First-principles data

With GW (G₀W₀@PBE), we obtain for rutile TiO$_{2}$ a computed smallest direct gap of 3.198 eV. Measurements on it find a smallest direct gap of 3.2 eV (rutile).
With PBE+U, we obtain for Ca$_{5}$Mn$_{4}$CO$_{13}$ in #6 a formation energy of -2.6 eV per atom.
Calculations on B1 HfN with r2SCAN meta-GGA yield a bulk modulus of 292 GPa. In experiments on it, the bulk modulus is 306 GPa (rock salt, from single-crystal elastic constants).
Calculations on Sr$_{3}$ZrHfTiO$_{9}$ in #38 with r2SCAN meta-GGA yield a computed smallest direct gap of 3.354 eV.
Calculations on MoRe in #65 (at 16 GPa) with DFT (PBE) yield a computed band gap of 0.0 eV. As measured, MoRe (phase not stated) at ambient pressure has a band gap of 0 eV (a metal, no gap).
Calculations on an isolated sheet of GaTe with optB88-vdW yield a computed smallest direct gap of 1.626 eV.
With PBE+U, we obtain for Mg$_{2}$CoF$_{6}$ in #163 a largest spin moment on one atom of 2.790 μB.
With PET-MAD-S 1.6 (machine-learned potential), we obtain for ordered Ti$_{0.5}$Zr$_{0.5}$N in #123 a volume of 11 Å³ per atom.
With AM05, we obtain for demicheleite-(I) (BiSI) an electron effective mass of 0.32 electron masses.
Calculations on In$_{6}$SbAs$_{2}$P$_{3}$ in #157 with r2SCAN meta-GGA (remark: without LO-TO splitting) yield a highest zone-center phonon of 310 cm⁻¹.
With optB88-vdW, we obtain for Bi$_{4}$Ti$_{3}$O$_{12}$ in #12 (at 4 GPa) a hole mass (harmonic mean over directions) of 1.592 m_e.
Calculations on Na$_{2}$NiAs$_{2}$ in #63 with r2SCAN meta-GGA yield a density of states within about 0.2 eV of the Fermi level of 0.194 states/eV per atom.
With DFT (PBEsol), we obtain for In2GaAlN4 in Cm (+1.5% uniaxial strain along [100]) a volume of 13 Å³ per atom.
Calculations on ordered Sc$_{0.8}$In$_{0.2}$N in #166 with SevenNet-0 (machine-learned potential) yield a lowest optical phonon at the zone centre (negative if imaginary) of 88.28 cm⁻¹.
Calculations on beta-Ti with MEAM (force field) yield an energy relative to the P6/mmm structure of 16.96 meV/atom.
With r²SCAN+rVV10, we obtain for Mg$_{4}$P$_{2}$Se in #123 a density of states within about 0.2 eV of the Fermi level of 0.404 states/eV per atom.
Calculations on an isolated sheet of GeSb$_{2}$S$_{2}$Te$_{2}$ (-0.8% biaxial strain in its plane) with DFT-LDA (remark: doubtful) yield an electron affinity of 5.7 eV.
Calculations on VNb2TaC4 in R3m (+1.5% uniaxial strain along [0001]) with DFT (PBE) yield a volume of 11 Å³ per atom.
Calculations on BiMnSe$_{3}$ in #12 (on the lattice of BiMnS3) with rev-vdW-DF2 yield a magnetic moment of 0.0 μB per atom.
With PBE+D3, we obtain for w-BAs a mean electronic relative permittivity of 9.544.
With revTPSS, we obtain for Sr$_{2}$BiNbO$_{6}$ in #87 a volume of 15 Å³ per atom.
With rev-vdW-DF2, we obtain for TiPtSe$_{4}$ in #11 (on the lattice of SnPtSe4) a mean distance to the nearest neighbour of 2.554 Å and a mean distance from the Ti site to its 6 nearest neighbours of 2.617 Å.
Calculations on Ge$_{3}$Hf$_{3}$N$_{8}$ in #174 with DFT (PBE) yield an electron effective mass of 0.33 electron masses.
Calculations on Ta$_{3}$W$_{2}$C$_{5}$ in #166 (+3.6% shear strain between [1-100] and [11-20]) with DFT (PBEsol) yield a mean distance to the nearest neighbour of 2.170 Å, a shortest distance from C to its first shell of neighbours of 2.144 Å and a longest distance from C to its first shell of neighbours of 2.243 Å.